First-principles data

| Compound | Space group | experiment | Method | Calculated bandgap energy [eV] |
|---|---|---|---|---|
| SiTe (silicon monotelluride) | Cmc21, no. 36 | SiTe (amorphous): optical gap 1.24 eV (mobility edge to mobility edge transition, pump-probe reflectivity) | r2SCAN+D4 | 0.65 |